Simulation summary

| Formula | System | Method | Remark | Energy of the transition state relative to the gas-phase reactant [eV] |
|---|---|---|---|---|
| reaction Ru(dmpd)2* → Ru(dmpd)* + dmpd* on Ru(0001) precovered with 5.0 O per nm² | 1.59 nm² cell, dmpd: 2,4-dimethylpentadienyl | optB88-vdW//rev-vdW-DF2 | the same calculation in rev-vdW-DF2 missed its lab check on clean surfaces' barriers; any barrier to entering the layer is left out; DFT didn't follow the whole path | -0.66 |
| elementary step SiH₃F* + * → SiH₃* + F* on Ir(100) | - | RPBE//rev-vdW-DF2 | it probably has a faster way to split; only an estimate, as no saddle converged; a reactant or product has no intact minimum | 0.09 |
| reaction MoH2Cp2* → MoH2(cyclo[CCHCHCHCH])(Cp)* + H* on Mo(111) | - | rev-vdW-DF2 | this method missed its lab check; it probably has a faster way to split; only an estimate, as no saddle converged; further bonds break past the saddle | -3.99 |
| reaction Rh(hfac)(CO)2* → Rh(CO)2* + hfac* on Rh(211) precovered with 5.6 Al per nm² | 1.78 nm² cell, hfac: hexafluoroacetylacetonate | optB88-vdW//rev-vdW-DF2 | the same calculation in rev-vdW-DF2 missed its lab check on clean surfaces' barriers; DFT didn't follow the whole path | -3.48 |